EuSrVO4 [I4mm, #107], -1% [100] uniaxial strain by PET-OMat-S (machine-learned potential) → energy relative to the unstrained cell 0.335 meV/atom, uniaxial stress, positive in tension -0.860 GPa
trigonal tellurium, ε_biax = +1.5% in the (10-10) plane by revPBE+D3(BJ) → energy relative to the unstrained cell 3.344 meV/atom, mean in-plane stress, positive in tension 1.157 GPa
HfSnO4 [Cmmm, #65], ε_biax = -0.8% in the (010) plane by PBEsol → energy relative to the unstrained cell 3.085 meV/atom, mean in-plane stress, positive in tension -4.710 GPa
TaNb2P3 [Cm], -3% uniaxial strain along [010] by MACE-MPA-0+D3(BJ) (machine-learned potential) → energy relative to the unstrained cell 14.63 meV/atom, uniaxial stress, positive in tension -10.35 GPa